Crystal & System & Theory & Remark & Gibbs energy of the reactant complex relative to the separated reactants (25 °C) [kJ/mol] & Gibbs energy of the first transition state relative to the separated reactants (Si-F forms and H transfer, 25 °C) [kJ/mol] & Gibbs energy of the first intermediate relative to the separated reactants (adduct, 25 °C) [kJ/mol] & Gibbs energy of the second intermediate relative to the separated reactants (adduct, 25 °C) [kJ/mol] & Gibbs energy of the third transition state relative to the separated reactants (Si-F forms and H transfer, 25 °C) [kJ/mol] & Gibbs energy of the third intermediate relative to the separated reactants (adduct, 25 °C) [kJ/mol] \\
\hline
rupture of the Si–N linkage upon H$_2$F$_3$⁻ attack on Si(NH$_2$)F$_2$–N(SiH$_3$)$_2$ (a molecular model of silicon nitride) in aqueous media & 3 additional explicit water molecules, 1 M etchant, associative mechanism & ωB97M-V/C-PCM//B3LYP-D4 & this method missed its lab check & 37.0 & 41.6 & 4.8 & -23.4 & -10.4 & -62.5 \\